Simulation summary

With r²SCAN+rVV10, we obtain for hexagonal Cr2RbSbSe2 [P-6m2] a theoretical Eg (direct) of 0.88 eV. With HSE06, we obtain for CsH4F5 [Fdd2] a theoretical Eg (direct) of 9.60 eV. With r²SCAN+rVV10, we obtain for hexagonal MnBa3S5 [P63/m] a theoretical Eg (direct) of 1.18 eV. Calculations on ReCl5 [C2/c] with HSE06 yield a theoretical Eg (direct) of 1.38 eV. With HSE06, we obtain for tetragonal PtK2F4 [P4/mmm] a theoretical Eg (direct) of 3.67 eV. Calculations on Sr2RhH5 [P4/nmm] with HSE06 yield a theoretical Eg (direct) of 1.27 eV. Calculations on trigonal BiBaKCl6 [P-31c] with HSE06 yield a theoretical Eg (direct) of 4.87 eV. Calculations on LiNbO3-type TiMgO3 [R3c] with HSE06 yield a theoretical Eg (direct) of 5.31 eV. In experiments on TiMgO3 (R-3), the band gap is 3.7 eV (298 K). Calculations on chalcopyrite InAgTe2 with HSEsol yield a theoretical Eg (direct) of 0.96 eV, a density of 6.04 g/cc and an energy relative to competing phases of -52 meV atom⁻¹. In the lab, it shows a smallest direct gap of 1.12 eV (300 K, absorption) and a density of 6.12 g/cm³ (chalcopyrite, X-ray). Calculations on OH2Br2Cl2 [Cm] with HSE06 yield a theoretical Eg (direct) of 3.50 eV. With HSE06, we obtain for rhombohedral LaLiS2 [R-3m] a theoretical Eg (direct) of 3.60 eV. Calculations on trigonal TcK2Cl6 [P-3m1] with r²SCAN+rVV10 yield a theoretical Eg (direct) of 2.05 eV. With HSE06, we obtain for triclinic FeGe4P4 [P1] a theoretical Eg (direct) of 1.87 eV. With HSE06, we obtain for monoclinic Zn2LiBO4 [Pc] a theoretical Eg (direct) of 4.77 eV. Calculations on monoclinic SbNH3Cl5 [Cm] with HSE06 yield a theoretical Eg (direct) of 4.04 eV. Calculations on tetragonal Mn2NaRbP2 [P4/nmm] with r²SCAN yield a theoretical Eg (direct) of 1.09 eV.